Simulation summary

| Compound | System | Functional | Remark | Work function with the adsorbate [eV] |
|---|---|---|---|---|
| (2×2)-O/Ru(0001) (0.25 ML, hcp hollow) | intact adsorbed TiCl4, coverage 0.99 per nm² | r²SCAN on r²SCAN+rVV10 geometries | partly dissociated, with a bond stretched by over 18%; at best metastable, as a reacted form is lower; a bond of the surface opens | 5.80 |
| clean Rh(111) | intact adsorbed H2O, coverage 1.01 per nm² | r²SCAN on r²SCAN+rVV10 geometries | - | 4.63 |
| TiSi2(001) (Strukturbericht C54, clean surface) | reacted SiH2I2 (split into SiH2 (on Si and Ti) and 2 × I (on Ti)), coverage 0.64 per nm² | r²SCAN on r²SCAN+rVV10 geometries | the thin slab distorts; the surface is metastable, as it has a lower form; other products may be lower | 4.49 |
| pristine NiAl(110) | intact adsorbed EtOH, coverage 1.08 per nm² | r²SCAN on r²SCAN+rVV10 geometries | - | 3.61 |
| Mo(110) with one threefold-site O atom per two top-layer Mo atoms (2×1 periodicity) | intact adsorbed acetylacetone (enol), coverage 0.89 per nm² | r²SCAN on r²SCAN+rVV10 geometries | at best metastable, as a reacted form is lower | 3.73 |
| pristine TiN(100) | reacted trisilylamine (rearranged), coverage 0.86 per nm² | r²SCAN on r²SCAN+rVV10 geometries | other products may be lower | 3.43 |
| distorted cubic TaN(100) without adsorbates | intact adsorbed AlMe3, coverage 0.65 per nm² | r²SCAN on r²SCAN+rVV10 geometries | the thin slab distorts; the surface is metastable, as it has a lower form | 3.16 |
| bare Ir(111) | adsorbed product of the step TiCl3* → TiCl2* + Cl* (earlier: TiCl4 dissociates at its bond to Cl), coverage 0.98 per nm² | r²SCAN on r²SCAN+rVV10 geometries | the product may have lower forms | 5.34 |
| bare RuAl(110) | reacted SiHCl3 (split into Cl2Si (on Ru), H (on Ru) and Cl (on Al and Ru)), coverage 1.00 per nm² | r²SCAN on r²SCAN+rVV10 geometries | other products may be lower | 5.27 |
| NiSi(010) (clean surface, Pnma indexing, b = shortest axis) | reacted GeCl4 (split into Cl3Ge (on Ni and Si) and Cl (on Si)), coverage 0.89 per nm² | r²SCAN on r²SCAN+rVV10 geometries | the thin slab distorts; the surface is metastable, as it has a lower form; other products may be lower | 4.97 |
| clean Cu(111) | reacted SiI4 (split into ISi (on Cu) and 3 × I (on Cu)), coverage 1.14 per nm² | r²SCAN on r²SCAN+rVV10 geometries | other products may be lower | 4.71 |
| bare Pt(111) | adsorbed product of the step HfCl4 → HfCl3* + Cl*, coverage 0.94 per nm² | r²SCAN on r²SCAN+rVV10 geometries | the program warned about the relaxation's electronic state; the product may have lower forms | 5.97 |